Calculated properties

Task: estimate the PBEsol result for Pd6Ge2Sb [P-62m].
Answer: formation energy -0.51 eV per atom

Task: estimate the PBEsol+DMFT result for HfFeIrGa (110) [F-43m] (6.5 Å film).
Answer: largest lasting moment of a d shell in the paramagnet 1.931 μB, largest instantaneous moment of a d shell 2.389 μB and mass enhancement of the quasiparticles 2.952

Q: What does BLYP give for the (001) surface of Nb4O5 [P42/nmc] (7.2 Å film)?
A: The calculated band gap is 0.00 eV.

Task: estimate the r²SCAN result for InGaTe3 (001) [P2_1/c] (22.1 Å film).
Answer: surface energy 0.29 J/m²

Task: estimate the HSE06 result for alumina (010) [P2_1/c] (18.0 Å film).
Answer: ionization energy 8.41 eV

Q: What does PBEsol give for Tl2HfCl4IBr [Cm]?
A: The density is 5.727 g/cm³, the mean distance to the nearest neighbour is 2.685 Å, the lattice constant a is 12.98 Å, the lattice constant b is 7.003 Å, the lattice constant c is 7.139 Å and the β of the conventional cell is 123.2 °.

Q: What does BEEF-vdW give for a neutral S vacancy defect (VS) (site 2 of 3) in Cd5ZnS4Se2 [Pmm2] (24-atom cell, from the pure elements) (remark: doubtful: it includes the strain energy of another functional's geometry)?
A: The formation energy is 2.23 eV.

Q: What does HSE06 give for FeAl2B2 [P4/mbm]?
A: The density of states within about 0.4 eV of the Fermi level is 0.230 states/eV per atom, the spin polarisation near the Fermi level is -40.34 % and the largest spin moment on one atom is 1.597 μB.